With rev-vdW-DF2 with spin-orbit coupling, we obtain for the AbbA BccB stacking configuration of a parallel InSe bilayer (at +2% biaxial strain, sites lettered from the bottom, anions in capitals) (remark: not checked against measurements) an average electrostatic potential at the top-layer atoms relative to the bottom-layer atoms of 1.7 mV.